DFT results

crystal	space group	case	functional	remark	result
monoclinic HfO₂	P2₁/c, no. 14	Cu-In pair (Cuᵢ–In_{Hf}), defect charge +1, electron spin 1/2, point symmetry ~C1	r²SCAN on HSE06 geometries	-	net spin on all the Cu atoms 0.58 electrons; net spin on all the Hf atoms 0.00 electrons; net spin on all the In atoms 0.00 electrons; net spin on all the O atoms 0.43 electrons
diamond-cubic Ge	Fd-3m	Cu on Ge's site, at the measured lattice, charge 0, spin 1/2, about Cs symmetry	r²SCAN on HSE06 geometries	probably depends on the cell's size; sensitive to the k-mesh	net spin on all the Cu atoms 0.13 electrons; net spin on all the Ge atoms 0.87 electrons